formula  case  method  remark  result
bare Mo(110)  reaction C3H9Si* + H2 → C3H10Si + H* at a full inhibitor layer of (diethylamino)trimethylsilane (bound by SiMe3(NEt2) → C4H10N* + SiC3H9*; 1.3 per nm²), 1.54 nm² cell, gas at 10 Pa  transition-state theory on rev-vdW-DF2//r2SCAN+rVV10  r2SCAN+rVV10 missed its lab check on layers' densities and losses; a barrierless path may exist; a lower path may exist; the adsorbed product is no minimum; the saddle may be that of another motion  log₁₀ of the net reaction rate per surface site (s⁻¹) at 150 °C, side reactions ignored -4.7; log₁₀ of the net reaction rate per surface site (s⁻¹) at 250 °C, side reactions ignored -3.1; log₁₀ of the net reaction rate per surface site (s⁻¹) at 350 °C, side reactions ignored -2.2; log₁₀ of the net reaction rate per surface site (s⁻¹) at 450 °C, side reactions ignored -1.4
clean Rh(111)  reaction [C6H5N]H* + Ru(EtCp)2 → [C6H5N]Ru(EtCp)* + EtCpH (Ru(EtCp)2 = bis(ethylcyclopentadienyl)ruthenium) at a full inhibitor layer of aniline (bound by aniline → C6H6N* + ½ H2; 3.0 per nm²), less one molecule per cell,, supercell area of 0.99 nm²  r2SCAN+rVV10  an unconfirmed saddle; r2SCAN+rVV10's magnetism here may be an artefact  reacting H···C separation at the transition state 1.20 Å; reacting Ru···N separation at the transition state 2.01 Å; reacting N···H separation at the transition state 1.57 Å; shortest of the 5 reacting Ru–C distances at the transition state 2.13 Å; longest reacting Ru–C distance at the TS (of 5) 3.08 Å